Simulation summary

| formula | symmetry | system | functional | result |
|---|---|---|---|---|
| ruthenium monoaluminide (RuAl) | #221 | ledge along [1-10] on the (110)-oriented surface, unreconstructed single-layer step, vicinal (3 3 -1) surface, terrace width 8.9 Å, most stable edge termination in PBEsol at mid-range chemical potentials, lowest-coordinated atom 7-fold Al, excess of 0.5 Al atoms per period relative to bulk plus terraces, for the 7-fold coordinated Al atom (cutoff 3.09 Å) | PBEsol | outward displacement from the bulk position normal to the vicinal surface -0.16 Å; average bond length change relative to bulk -2.6 % |
| titanium(III) nitride (TiN) | #225 | kink in the [010]-oriented step on the (100) surface, unreconstructed, from the vicinal (21 -1 5) surface with kinks 10.5 Å apart and terraces 8.8 Å wide, the sort of kink that has 0.5 more N atoms than the crystal and its terraces would have, mean over the N atoms with 5 neighbours within 2.53 Å | PBEsol | outward displacement from the bulk position normal to the vicinal surface 0.03 Å; average bond length change relative to bulk -0.4 % |
| cobalt disilicide (CoSi2) | - | [11-2]-oriented open step edge on the (111) face, CaF₂ structure, non-reconstructed, from vicinal (132) with monolayer steps separated by 7.5 Å terraces, complete Si–Co–Si sandwich on top, step-edge termination with the third lowest PBEsol energy midway between the Si-rich and Co-rich limits, fewest neighbors on Co (4), 1 fewer Si per edge repeat than bulk and terraces account for, evaluated for the Co having 4 neighbors out to 2.76 Å | PBEsol | outward displacement from the bulk position normal to the vicinal surface -0.15 Å; average bond length change relative to bulk -2.9 %; centre of gravity of the occupied d states referenced to the Fermi energy -1.57 eV |
| nickel monoaluminide (NiAl) | #221 | step along [011] on the Al-terminated (100) surface, unreconstructed, one layer high, from the vicinal (3 -1 1) surface with terraces 6.1 Å wide, second lowest-energy edge termination in PBEsol at midway chemical potentials, whose least coordinated atom is Al with 6 neighbours, stoichiometric, for the Al atom with 9 neighbours within 2.98 Å | PBEsol | outward displacement from the bulk position normal to the vicinal surface -0.04 Å; average bond length change relative to bulk -0.1 % |